Calculated properties

Q: What does DFT-r2SCAN give for cubic WMo7 (space group #229)?
A: The total magnetic moment per atom is 0.00 μ_B/atom.